First-principles data

In-Zn-O in the amorphous phase (In:Zn at. ratio 1:2), In atom (with a share of the trapped electrons; neighbours O at 2.16, 2.21, 2.23 and 2.26 Å; nearest metal Zn at 2.63 Å; 2.59 Å from the defect) at interstitial H (charge -1; as a hydroxyl; nearest metals Zn at 2.4 Å, Zn at 2.4 Å, Zn at 2.4 Å, Zn at 2.4 Å and In at 2.5 Å); HSE06 ΔSCF on r2SCAN geometries (remark: not checked against measurements; a learned potential made the glass; it may ionize in a larger cell; metals trap two of the electrons, and in HSE06 such forms are almost never as stable as charge +1; without the cell's charged background, about 0.2 eV higher per unit of positive charge); indium 3d core-level binding energy minus its mean value in the film without defects: -0.69 eV
a-InGaZnO (In:Ga:Zn = 3:1:2), nearest metal to an H on metal at an O vacancy holding two H (charge +2); HSE06 ΔSCF on r2SCAN geometries (remark: not checked against measurements; a learned potential made the glass; without the cell's charged background, about 0.2 eV higher per unit of positive charge; some sites include a lasting rearrangement of the glass); ΔE_B(In 3d) relative to the In average in the defect-free film (mean of 4 sites where the atom is In): 0.27 eV; In 3d binding energy minus its mean value in the defect-free film (minimum over 4 In sites): -0.11 eV; maximum ΔE_B(In 3d) over 4 In-occupied sites, referenced to the mean for In in the defect-free film: 0.52 eV
In-Zn-O in the amorphous phase (In:Zn at. ratio 2:1), In atom (neighbours O at 2.08, 2.12, 2.15 and 2.15 Å; H at 1.85 Å; nearest metal Zn at 3.13 Å; 1.85 Å from the defect) at an O vacancy holding two H (charge 0; as two H on metals; the missing O was bonded to 2 In and 2 Zn; nearest metals Zn at 2.1 Å, In at 2.3 Å, In at 2.5 Å, In at 3.0 Å and Zn at 3.3 Å); LAK ΔSCF on r2SCAN geometries (remark: not checked against measurements; a learned potential made the glass; includes a lasting rearrangement of the glass); indium 3d core-level binding energy minus its mean value in the film without defects: -0.03 eV
bilayer of a-Al2O3 on top of a-In3GaZn2O8, In atom (bonded to 6 O at 1.99 to 2.46 Å; 3.6 Å from the defect's centre; 6.6 Å into the amorphous In3GaZn2O8 from the other interface) at an O vacancy (charge +2; 6.8 Å into the amorphous In3GaZn2O8 from the interface) in a stack; PBEsol ΔSCF on HSE06 geometries (remark: atoms' shifts narrowly missed their lab check; one small model of the interface; includes a wider rearrangement of the stack; an unsure alignment); In 3d core-level shift with respect to the mean binding energy in the interior of a-In3GaZn2O8 without the defect: 0.23 eV; In 3d initial-state shift with respect to the average binding energy in the interior of the amorphous In3GaZn2O8 without the defect: 0.24 eV; total minus initial-state In 3d BE shift, both measured from the mean line inside the amorphous In3GaZn2O8 with the defect absent: -0.01 eV
In-Ga-O in the amorphous phase (In:Ga at. ratio 1:2), In atom (with a share of the trapped electrons; neighbours O at 2.11, 2.12, 2.24 and 2.24 Å; nearest metal Ga at 2.64 Å; 1.62 Å from the defect) at an O vacancy (charge 0; the missing O was bonded to 2 In and 1 Ga; nearest metals In at 1.6 Å, Ga at 1.8 Å, In at 2.7 Å, Ga at 3.0 Å and Ga at 3.3 Å); HSE06 ΔSCF on r2SCAN geometries (remark: not checked against measurements; a learned potential made the glass); indium 3d core-level binding energy minus its mean value in the film without defects: -0.41 eV
a-InGaZnO (In:Ga:Zn = 3:1:1), In atom (with a share of the trapped electrons; neighbours O at 2.10, 2.16, 2.21, 2.32 and 2.43 Å; nearest metal In at 2.93 Å; 2.58 Å from the defect) at interstitial H (charge -1; as a hydroxyl; nearest metals Ga at 2.5 Å, In at 2.6 Å, In at 2.6 Å, Ga at 2.6 Å and In at 3.1 Å); r2SCAN ΔSCF (remark: not checked against measurements; a learned potential made the glass; metals trap two of the electrons, and in HSE06 such forms are almost never as stable as charge +1; without the cell's charged background, about 0.2 eV higher per unit of positive charge); indium 3d core-level binding energy minus its mean value in the film without defects: 0.04 eV
amorphous In-Ga-Zn oxide (In:Ga:Zn = 2:3:1), In atom (with a share of the trapped electrons; neighbours O at 2.11, 2.17 and 2.20 Å; nearest metal In at 2.98 Å; 2.42 Å from the defect) at interstitial H (charge -1; as a hydroxyl; nearest metals Zn at 2.2 Å, In at 2.4 Å, In at 2.6 Å, In at 2.8 Å and Ga at 3.3 Å); HSE06 ΔSCF on r2SCAN geometries (remark: not checked against measurements; a learned potential made the glass; metals trap two of the electrons, and in HSE06 such forms are almost never as stable as charge +1; without the cell's charged background, about 0.2 eV higher per unit of positive charge); indium 3d core-level binding energy minus its mean value in the film without defects: -0.28 eV
a-SiO2 on a-InGaZnO4 (model 2), In atom (bonded to 4 O at 2.03 to 2.22 Å; 2.9 Å from the defect's centre; 5.7 Å into the amorphous InGaZnO4 from the other interface) at an O vacancy with added Cl (charge +1; 6.4 Å into the amorphous InGaZnO4 from the interface) in a stack; PBEsol ΔSCF on HSE06 geometries (remark: atoms' shifts narrowly missed their lab check; one small model of the interface; includes a wider rearrangement of the stack); In 3d core-level shift with respect to the mean binding energy in the interior of a-InGaZnO4 without the defect: 0.24 eV; In 3d initial-state shift with respect to the average binding energy in the interior of the amorphous InGaZnO4 without the defect: 0.28 eV; total minus initial-state In 3d BE shift, both measured from the mean line inside the amorphous InGaZnO4 with the defect absent: -0.04 eV
amorphous HfO2 on amorphous InGaZn4O7, In atom (bonded to 5 O at 2.07 to 2.25 Å; 3.3 Å from the defect's centre; 0.6 Å into the amorphous InGaZn4O7 from the interface) at an O vacancy (charge 0; 2.0 Å into the amorphous InGaZn4O7 from the interface) in a stack; PBEsol ΔSCF on HSE06 geometries (remark: atoms' shifts narrowly missed their lab check; one small model of the interface; includes a wider rearrangement of the stack; atoms move off their sites); In 3d core-level shift (CLS) referenced to the same atom in the defect-free cell: 0.28 eV; In 3d chemical shift due to initial-state effects, relative to the same atom in the defect-free system: 0.34 eV; contribution of final-state screening to the indium 3d XPS shift compared with the same atom without the defect: -0.06 eV
a-InGaZnO (In:Ga:Zn = 5:1:6), In atom (with a share of the trapped electrons; neighbours O at 2.13, 2.27, 2.27, 2.28 and 2.37 Å; nearest metal Zn at 2.94 Å; 2.2 Å from the defect) at an O vacancy (charge 0; the missing O was bonded to 3 In; nearest metals In at 1.5 Å, In at 2.2 Å, In at 2.6 Å, In at 3.5 Å and Zn at 3.5 Å); LAK ΔSCF on r2SCAN geometries (remark: not checked against measurements; a learned potential made the glass; includes a lasting rearrangement of the glass); indium 3d core-level binding energy minus its mean value in the film without defects: -0.12 eV
amorphous In-Ga-Zn oxide (In:Ga:Zn = 1:2:1), In atom (neighbours O at 2.09, 2.10, 2.12, 2.17, 2.21 and 2.22 Å; nearest metal Zn at 3.10 Å), defect-free, quenched sample 5; HSE06 ΔSCF on r2SCAN geometries (remark: not checked against measurements; a learned potential made the glass); indium 3d core-level binding energy minus its mean value in the film without defects: -0.41 eV
a-InGaZnO (In:Ga:Zn = 3:2:1), In atom (with a share of the trapped electrons; neighbours O at 2.17, 2.19, 2.19 and 2.36 Å; nearest metal In at 2.88 Å; 2.01 Å from the defect) at an O vacancy holding one H (charge -1; as H on metal; the missing O was bonded to 3 In; nearest metals In at 1.9 Å, In at 2.0 Å, In at 2.4 Å, In at 3.0 Å and Ga at 3.5 Å); r2SCAN ΔSCF (remark: not checked against measurements; a learned potential made the glass; metals trap two of the electrons, and in HSE06 such forms are almost never as stable as charge +1; without the cell's charged background, about 0.2 eV higher per unit of positive charge); indium 3d core-level binding energy minus its mean value in the film without defects: -0.20 eV